DFT results

r2SCAN+rVV10 predicts that Y3Pt2Ga9 (space group Immm, orthorhombic) has an elongation of the equilibrium shape of 1.04, a flatness of the equilibrium shape of 1.06, a share of the equilibrium shape on its main form of face of 23 %, a mean surface energy of the equilibrium shape of 1.397 J/m², a formation energy of a 5 nm particle of -0.577 eV per atom and a sphericity of the equilibrium shape of 0.96. r2SCAN meta-GGA predicts that the (001) surface of LaMnO3 (space group Pnma) has a surface energy of 1.13 J/m2. r2SCAN meta-GGA gives the (310) surface of V3Mn4Al (space group Im-3m) a surface energy of 2.26 J/m2. r2SCAN+rVV10 predicts that a (011)-oriented surface of TaPt3 (space group Pmmn, orthorhombic) has a work function of 5.35 eV. r2SCAN meta-GGA predicts that FeZn (space group P4/nmm, tetragonal) has a formation energy of 0.03 eV/atom. HSE06 hybrid DFT predicts that pyrochlore Ca2Sb2O7 has a theoretical least direct gap of 1.44 eV. r2SCAN+rVV10 predicts that Sn2GeO6 (space group P4_2/mnm, tetragonal) has a bulk modulus of 227 GPa. r2SCAN meta-GGA gives AlTaO4 (space group C2/m, monoclinic) an elongation of the equilibrium shape of 1.04, a flatness of the equilibrium shape of 1.09, a share of the equilibrium shape on its main form of face of 33 %, a mean surface energy of the equilibrium shape of 1.01 J/m², a formation energy of a 5 nm particle of -3.097 eV per atom and a sphericity of the equilibrium shape of 0.853. r2SCAN meta-GGA predicts that the (111) surface of fcc Fe (space group Fm-3m) has a work function of 4.80 eV. When Fe (γ, Fm-3m) is measured, the work function is 4.68 eV (flagged relatively uncertain, photoemission). r2SCAN meta-GGA predicts that BaPt5 (space group P6/mmm, hexagonal) has a volume of 19.4 Å³/atom. HSE06 hybrid DFT gives Ni15RhSi8O32 (space group P-1, triclinic) (remark: the magnetic order is undecided) a largest atomic moment of 1.72 μB, a magnetisation of 0.02 T and a lead of parallel spins over the best other order of -1 meV per magnetic atom. r2SCAN meta-GGA gives Ag2Al13 (space group P-1, triclinic) a formation energy of 0.03 eV/atom. GGA-PBEsol gives a (001)-oriented surface of Sc4CoGe8 (space group Pmm2, orthorhombic) (no spin) a surface energy of 1.29 J/m2. r2SCAN meta-GGA gives Sc3MgAu4 (space group R-3m, rhombohedral) a net magnetic moment of 0.00 μB/atom. r2SCAN meta-GGA predicts that a (10-11)-oriented surface of Li2CaAu3 (space group P6_3/mmc, hexagonal) has a work function of 3.12 eV. r2SCAN meta-GGA predicts that Sr2Bi2O2Te3 (space group C2/m, monoclinic) has a bulk modulus of 32 GPa.